Computed values

At the transition-state theory on r2SCAN+rVV10 level, pyridine adsorbed on a-Si₃N₄ with 4.3 NH₂/nm² and 4.3 NH/nm² (1.16 nm² cell, gas at 10 Pa) (remark: not checked against measurements; one patch of a glass that a learned potential made; the slab has a lower form) shows a lg θ_eq for molecular adsorption at 250 °C, with no reactions considered of -7.2. At the ωB97M-V//ωB97X-D3(BJ) level, the gas-phase dissociation HfCp(OH)3 → HfCp(OH)2 + OH (remark: not checked against measurements) shows a bond dissociation energy (BDE) at 0 K of 5.38 eV. According to r2SCAN+rVV10, layered hexagonal phase of Al₀.₈₃Sc₀.₁₇N with a lutetium cation fraction of 2.08%, constrained to stay flat (stress-free, one quasi-random Al39Sc8LuN48 cell) has an average effective coordination number of Al of 4.6, a d_mean(Al), bond length of 1.965 angstrom, an average effective coordination number of Lu of 4.8, a d_mean(Lu), bond length of 2.139 angstrom, an average effective coordination number of Sc of 4.9 and a d_mean(Sc), bond length of 2.092 angstrom. At the r2SCAN on r2SCAN+rVV10 geometries level, a free-standing (-111) slab of monoclinic (P21/c) HfO₂ with 5 cation layers (with 5 H2O taken up on each face per 44 Å² cell) (remark: not checked against measurements) shows a total energy referenced to the bulk monoclinic (P21/c) crystal and isolated H₂O molecules at T = 0 K of -187.2 meV per cation. According to r2SCAN, a Ga atom (bonded to 4 O; 3.89 Å from the defect) at an O vacancy holding two H (charge +2; as one H on metal and a hydroxyl; the missing O was bonded to 1 Ga and 3 Zn; nearest metals Zn at 1.8 Å, Zn at 1.9 Å, Zn at 2.1 Å, Ga at 2.4 Å and In at 3.4 Å) in amorphous mixed oxide of indium, gallium and zinc in the atomic proportions 1:2:1 (remark: not checked against measurements; a learned potential made the glass; without the cell's charged background, about 0.2 eV higher per unit of positive charge; with the core hole its sign may differ) has a Ga 1s binding energy shift in the initial-state approximation, relative to the Ga mean in the pristine film of -0.02 eV and an initial-state Ga 1s core-level binding energy shift relative to the same atom in the defect-free structure of 0.01 eV. At the HSE06 on r2SCAN geometries level, an H atom (neighbours Ga at 1.55 Å (which has 3 O); nearest O at 2.65 and 2.65 Å) at an O vacancy holding one H (charge +1; as H on metal; the missing O was bonded to 2 Ga and 1 Zn; nearest metals Ga at 1.7 Å, Zn at 2.9 Å, Ga at 3.0 Å, Zn at 3.4 Å and Zn at 3.4 Å) in gallium zinc oxide (amorphous, 1 Ga per 2 Zn) (remark: such values missed their lab check, which had only other elements; a learned potential made the glass) shows an electric quadrupole coupling constant C_Q of the ²H nucleus of 0.076 MHz and an asymmetry η_Q of the quadrupole coupling tensor of 0.01. According to r2SCAN+rVV10, 6-atom Cu cluster on the Al(111) surface (remark: this method missed its lab check; reactions weren't searched for, so a lower one may exist) has an energy of the surface-bond-breaking configuration relative to the lowest-energy intact configuration of 0.36 eV. According to r2SCAN+rVV10, the reaction PH3(g) → PH2* + H* (dissociative adsorption) at the two atoms of one dimer (bare Si and bare Si) on otherwise H-covered Si(001)-2×1 (2.36 nm² cell) has a length of the newly formed P-Si bond in the product of 2.27 angstrom and a length of the newly formed H-Si bond in the product of 1.49 angstrom. At the PBEsol level, a single Mo adatom on Cu(111) with In in a quarter of its top layer (remark: the same calculation in r2SCAN+rVV10 missed its lab check on metal adatoms; functionals disagree on its spin; the added element's arrangement is assumed) shows an energy of adsorption from the free atom (negative for stable adsorption) of -3.428 eV. According to PBE0-D3(BJ)/SMD//B3LYP-D4, the reaction of the F⁻ anion with Si(OH)₃–GeH₃ (model compound for SiGe) that cleaves the Si–Ge linkage in water (3 further explicit waters, etchant at 1 mol/L, associative path) (remark: this method missed its lab check) has a ΔG_PC relative to isolated reactants (T = 25 °C) of -55.4 kJ mol⁻¹. At the vdW-DF2 level, NO adsorbed on TiN(111), with a full layer of O in the places of the next N, and H on one O in three (coverage 1.08 per nm², intact) (remark: not checked against measurements; an idealized termination; a bond of the surface opens) shows a binding energy to the surface (negative if bound) of -2.58 eV. At the harmonic transition-state theory on optB88-vdW//rev-vdW-DF2 level, the reaction AlCpCl* → Al(Cp)* + Cl* on Al/Ir-terminated IrAl(110) (remark: the same calculation in rev-vdW-DF2 missed its lab check on barriers) shows a log10 of the forward rate constant in s⁻¹ at 200 °C of 4.2, a log10 of the forward rate constant in s⁻¹ at 300 °C of 6.0, a log10 of the forward rate constant in s⁻¹ at 400 °C of 7.3 and a 300 °C reverse rate constant per site at unit coverages, log10(k/s⁻¹) of 9.7. According to transition-state theory on rev-vdW-DF2//r2SCAN+rVV10, the reaction [C5H7O2]* + Ru(tmm)(CO)3 → [C5H7O2]Ru(tmm)(CO)2* + CO (Ru(tmm)(CO)3 = tricarbonyl(trimethylenemethane)ruthenium) at a full inhibitor layer of acetylacetone (enol) (bound by Hacac + OH* → C5H7O2* + H2O; 3.6 per nm²), less one molecule per cell, on a-Al₂O₃ with an OH site density of 7.2 sites/nm² (1.11 nm² cell, gas at 10 Pa) (remark: not checked against measurements; an unconfirmed saddle; one patch of a glass that a learned potential made; the slab has a lower form; with estimated vibrations) has an Arrhenius activation energy E_a with the adsorbed state as initial state, T = 250 °C of 1.79 eV, a log10 of the rate constant from the adsorbed state in s⁻¹ at 250 °C of -5.3, a log10 of the backward rate constant (s⁻¹) at 250 °C of 5.5 and a log10 of the reaction probability at 250 °C of -20.5. According to optB88-vdW//rev-vdW-DF2, the reaction RuCl2(CO)3(g) + CH3OH(g) → Ru(s) + HCHO(g) + 3 CO(g) + 2 HCl(g) (remark: this method missed its lab check, putting depositions too far uphill) has an electronic energy of reaction of 3.40 eV, a free energy of reaction, ΔG_r, at 200 °C and a partial pressure of 1 bar for each gas of 0.38 eV, a free energy of reaction, ΔG_r, at 300 °C and a partial pressure of 1 bar for each gas of -0.15 eV and a free energy of reaction, ΔG_r, at 400 °C and a partial pressure of 1 bar for each gas of -0.69 eV. According to r2SCAN+rVV10 with PBEsol's Born charges and ε∞, the 4-formula-unit SrTiO₃ perovskite supercell with 1 La substituted for Sr and 1 Al for Ti (lowest arrangement found, (110) film at -2% biaxial strain, space group Pm, pseudocubic axes a ≤ b, single domain at 0 K and fixed strain) (remark: this method missed its lab check; for one orientation of the dopants; the cell is polar, so this may be a frozen ferroelectric's response; its symmetry isn't settled; omits the quantum motion that keeps real SrTiO3 non-polar) has a relative permittivity normal to the film between −1 and +1 MV/cm of 67.5, an out-of-plane polarization change ΔP_⊥ under a field of 1 MV/cm applied in the stiffer sense of 5.84 μC/cm2 and a capacitive energy density at 1 MV/cm (E ⊥ film plane, stiffer bias direction) of 2.84 J/cm³. At the a collision-limit estimate on PBE0-D3(BJ) level, the gas-phase reaction Si(NMe2)3(OEt) → Si(NMe2)3 + OEt (remark: not checked against measurements) shows an upper limit of log10 k∞ (k∞ in s⁻¹) at 200 °C of -31.2, an upper limit of log10 k∞ (k∞ in s⁻¹) at 300 °C of -22.0 and an upper limit of log10 k∞ (k∞ in s⁻¹) at 400 °C of -15.6.